[DFT-PBEsol] LaRu2SiAs (I4mm), +0.5% biaxial strain in the (001) plane: calculated band gap = 0.0 eV
[HISS+SOC] Ba4SbTe2Cl (I4/mmm): calculated band gap = 1.2 eV
[DD-RSH-CAM] Ga2Al3P5 (C2), on the lattice of Ga2Al3As5: calculated band gap = 2.5 eV
[HSE12s+SOC] Sb2AsS2 (C2/m), at 2 GPa: calculated band gap = 0.4 eV
[DFT-HSE06] KBiSSe (R3m): calculated band gap = 1.9 eV
[evGW0@r2SCAN] NaIO3 (R3m): calculated band gap = 4.6 eV
[DFT-HSE06] GeSe2 (I-42d), +3% biaxial strain in the (110) plane, other dimensions held: calculated band gap = 2.7 eV; vs measured: unstrained GeSe2 (amorphous, glass): optical gap 2.24 eV (approximate)
[DFT-PBEsol] GeS2 (Fdd2), +4.5% shear strain between [001] and [010]: calculated band gap = 2.3 eV; vs measured: unstrained GeS2 (amorphous, glass): optical gap 3.2 eV (approximate)
[HSEsol] BaZnGe (P63/mmc): calculated band gap = 0.0 eV
[HSE12] In2SnGeAs2 (P1): calculated band gap = 0.0 eV
[HSE12s] Hf5Zr3S4 (Cm): calculated band gap = 0.0 eV
[DFT-HSE06] Sc5Al3N8 (Pmmm): calculated band gap = 1.5 eV
[DFT (LDA)] SrCuAgGeS3Se (P1), at 2 GPa: calculated band gap = 0.6 eV
[optB88-vdW] MnN (I4/mmm): calculated band gap = 0.0 eV
[sX-LDA] HgCu (P-6m2): calculated band gap = 0.0 eV
[DFT (LDA)] Mg2Pd2Al (Immm), +1.5% uniaxial strain along [001], other dimensions held: calculated band gap = 0.0 eV